Simulation summary

compound & space group & case & functional & remark & result \\
\hline
SnPbGe$_4$Si$_{10}$ & Amm2 & - & TASK & - & electron effective mass 0.23 m_e \\
CoPdNi4 & P3m1 & (11-20) surface, 6.3 Å film & AM05 & - & magnetic moment 0.81 μB/atom \\
SnSi$_6$C$_4$Ge$_3$ & Cm & - & PBEsol & - & density of states within about 0.4 eV of the Fermi level 0.173 states/eV per atom \\
Pb$_5$Sn$_2$Se$_7$ & C2/m & I at the Se position (site 4 of 4), site fraction 1/14 & r²SCAN & doubtful: two programs disagree under PBEsol & lattice constant b 30.45 Å \\
Ti$_4$Ga$_3$ & Cmmm & - & vdW-DF2 & - & density of states within about 0.4 eV of the Fermi level 0.572 states/eV per atom \\
ordered Si$_{0.5}$Sn$_{0.5}$ & P1 & N at the Sn position (next to 2 Si and 2 Sn), site fraction 1/16 & optB88-vdW & doubtful: it includes the strain energy of another functional's geometry & substitution energy -0.12 eV \\
Cu7GaSi2 & I4/mmm & - & MACE-MPA-0 (machine-learned potential) & - & formation energy -0.01 eV/atom \\
SrAu$_4$CuGa$_2$ & R$\bar{3}$m & Li at the Cu position, site fraction 1/4 & HSE06 & - & substitution energy -1.13 eV \\